Calculated properties

Formula	Space group	Functional	Net moment [μB per atom]
MnRh$_{6}$Pd	P4/mmm	r2SCAN meta-GGA	0.00
SrBi$_{15}$Ti$_{12}$O$_{48}$	P1	r2SCAN meta-GGA	0.01
TiTa$_{2}$VC$_{4}$	P2/m	r2SCAN meta-GGA	0.00
Ba6RhTe2I3	C2/m	r2SCAN+rVV10	0.08
TiCrSi	Pnma	r2SCAN meta-GGA	0.00
Na3TiV2Te6	C2/m	r2SCAN+rVV10	0.42
TcHBrCl$_{6}$	P1	r2SCAN+rVV10	0.00
RaGdCuTe$_{3}$	Cmcm	r2SCAN+rVV10	0.00
Li$_{5}$IrO$_{5}$	C2/m	r2SCAN meta-GGA	0.00
Na$_{3}$MnGa$_{3}$O$_{8}$	R$\bar{3}$m	r2SCAN+U	0.00
SrTaS$_{3}$	Pnma	r2SCAN meta-GGA	0.00
Ti₂KBr₈	P1̄, #2	r2SCAN+U+rVV10	0.00